Computed values

Q: What does DFT-r2SCAN give for NaVTeO6 (space group P-31c)?
A: The principal EFG component Vzz at the Na site is -0.126 ×10²¹ V/m², the asymmetry parameter of the electric field gradient at Na is 0.00, the modulus of the sodium nuclear quadrupole coupling e²Qq/h is 0.316 MHz, the highest-frequency Na NQR line is 0.158 MHz, the principal EFG component Vzz at the V site is 0.90 ×10²¹ V/m² and the asymmetry parameter of the electric field gradient at V is 0.00.